DFT results

## Ho2TeS2 (space group Immm)
r2SCAN+rVV10 results
density: 5.93 g/cm³
energy above competing phases: 11 meV/atom

## ZnInGaTe4 (space group I-4)
r2SCAN meta-GGA results
density: 5.56 g/cm³
energy above competing phases: 3 meV/atom
cohesive energy: 2.74 eV/atom

## Ba2Pd6Cd11 (space group R-3m)
r2SCAN meta-GGA results
density: 8.86 g/cm³
cohesive energy: 2.52 eV/atom
states at Fermi level: 0.42 per eV per atom

## KRuCl6 (space group #216)
r2SCAN+rVV10 results
density: 2.64 g/cm³
cohesive energy: 3.06 eV/atom

## PtSnTe (space group #14)
r2SCAN+rVV10 results
density: 10.19 g/cm³
cohesive energy: 4.59 eV/atom
states at Fermi level: 0.086 per eV per atom

## Eu2GdO2Cl3 (space group #12)
DFT (PBE) results
density: 5.42 g/cm³
energy above competing phases: 84 meV/atom
cohesive energy: 4.99 eV/atom

## CdZnAsBr7 (space group #186)
r2SCAN+D4 results
density: 4.07 g/cm³
energy above competing phases: 128 meV/atom

## MnReO2Cl4 (space group I4/m)
r2SCAN+rVV10 results
density: 4.18 g/cm³
cohesive energy: 4.15 eV/atom